{"formula": "Na2(BF4)F", "sg": "P2/c", "xc": "r²SCAN", "formation energy [eV atom⁻¹]": -3.0}